## Cl4Cr3InO4 (space group Pmm2), nanosheet, 2 layers
rVV10 results
mean distance to the closest neighbouring atom: 2.150 angstrom
vertical distance between the top and bottom atoms: 13.16 angstrom
average interlayer spacing: 7.843 angstrom

## GeNi2Si (010) surface (space group Pmn2_1), 16.0 Å film
GGA-PBE results
mean distance to the closest neighbouring atom: 2.327 angstrom
vertical distance between the film's topmost and bottommost nuclei: 15.23 angstrom
minimum interatomic distance: 2.267 angstrom

## Na2O2Pt (010) surface (space group Immm), 9.3 Å film
GGA-PBE results
mean distance to the closest neighbouring atom: 2.150 angstrom
vertical distance between the film's topmost and bottommost nuclei: 6.917 angstrom
minimum interatomic distance: 2.063 angstrom

## scandium aluminate (11-20) surface (space group R3c), 10.1 Å film
GGA-PBEsol results
mean distance to the closest neighbouring atom: 1.897 angstrom
vertical distance between the film's topmost and bottommost nuclei: 9.196 angstrom
minimum interatomic distance: 1.811 angstrom

## NaCl-type barium sulfide (110) surface, 6.7 Å film
GGA-PBEsol results
mean distance to the closest neighbouring atom: 3.108 angstrom
vertical distance between the film's topmost and bottommost nuclei: 4.323 angstrom
minimum interatomic distance: 3.096 angstrom

## CGe2Si2Sn (11-20) surface (space group P3m1), 7.6 Å film
GGA-PBEsol results
mean distance to the closest neighbouring atom: 2.175 angstrom
vertical distance between the film's topmost and bottommost nuclei: 6.915 angstrom
minimum interatomic distance: 1.784 angstrom

## niobium carbide (110) surface (space group F-43m), 10.3 Å film
GGA-PBE results
mean distance to the closest neighbouring atom: 2.050 angstrom
vertical distance between the film's topmost and bottommost nuclei: 8.583 angstrom
minimum interatomic distance: 2.016 angstrom

## C49-titanium disilicide (001) surface, 3.6 Å film
GGA-PBE results
mean distance to the closest neighbouring atom: 2.452 angstrom
vertical distance between the film's topmost and bottommost nuclei: 2.023 angstrom
minimum interatomic distance: 2.366 angstrom

## vacancy-ordered double perovskite rubidium hexachlorostannate (111) surface, 5.8 Å film
r²SCAN results
mean distance to the closest neighbouring atom: 2.664 angstrom
vertical distance between the film's topmost and bottommost nuclei: 2.818 angstrom
minimum interatomic distance: 2.452 angstrom

## AgAuS (100) surface (space group Cmcm), 8.9 Å film
GGA-PBEsol results
mean distance to the closest neighbouring atom: 2.413 angstrom
vertical distance between the film's topmost and bottommost nuclei: 6.657 angstrom
minimum interatomic distance: 2.290 angstrom

## HfNiPZr (010) surface (space group P2_1/m), 7.2 Å film
GGA-PBE results
mean distance to the closest neighbouring atom: 2.451 angstrom
vertical distance between the film's topmost and bottommost nuclei: 5.626 angstrom
minimum interatomic distance: 2.310 angstrom

## CdSnSb2 (space group P3m1), (11-20) surface, 9.2 Å film
GGA-PBEsol results
mean distance to the closest neighbouring atom: 2.769 angstrom
vertical distance between the film's topmost and bottommost nuclei: 8.006 angstrom
minimum interatomic distance: 2.714 angstrom